According to r2SCAN-D4//ωB97X-D3(BJ), the gas-phase dissociative ionization e⁻ + Bi(vinyl)3 → Bi(vinyl)2 + C2H3⁺ + 2 e⁻ (remark: not checked against measurements) has a thermochemical threshold energy at 0 K of 10.88 eV.